Simulation summary

Calculations on a (001) slab of Al4GeO8 (space group C2/m) (film thickness 7.6 Å) with LAK (remark: doubtful: it includes the strain energy of another functional's geometry) yield a surface energy of 1.54 J/m².

With DFT-PBE, we obtain for a (100) slab of ZrGeO4 (space group Cmmm) (film thickness 9.8 Å) (remark: doubtful: it includes the strain energy of another functional's geometry) a surface energy of 0.86 J/m².